First-principles data

According to SCAN, the point defect S_As in Si3As4 (P-43m, No. 215) (1 in 16) (remark: doubtful: it includes the strain energy of another functional's geometry) has a substitution energy of 0.23 eV.
At the DFT-PBE level, a (11-20)-oriented surface of CuFe (R-3m, No. 166) (8.7 Å film) (remark: doubtful: it includes the strain energy of another functional's geometry) shows a surface energy of 2.17 J/m².
According to DFT-PBE, a (110) film of NiFe (about 9 Å thick ({100} on the underlying cubic axes), with Ru for the outermost Fe) has a mean distance to the nearest neighbour of 2.494 Å, a height between the outermost atoms of 7.354 Å and a distance from a replaced site to the nearest atom of the rest of the film of 2.527 Å.
According to DFT (LDA), a (100)-oriented surface of CaAg (Cmcm, No. 63) (8.1 Å film) has a work function of 2.41 eV.